Calculated properties

Cu3GaAl2Se6 (space group C2) by DFT-r2SCAN => Frohlich mass (hole) 0.63 m_e, Fröhlich-model mass m* of conduction electrons 0.14 m_e
Hf2TiO6 (space group P42/mnm) by DFT-r2SCAN => Frohlich mass (hole) 2.0 m_e, Fröhlich-model mass m* of conduction electrons 4.8 m_e
ferroelectric orthorhombic ZrO₂ by DFT-r2SCAN => Frohlich mass (hole) 2.4 m_e, Fröhlich-model mass m* of conduction electrons 3.6 m_e
In₂TeSe₄ (space group I4/m) by DFT-r2SCAN => Frohlich mass (hole) 3.0 m_e, Fröhlich-model mass m* of conduction electrons 0.23 m_e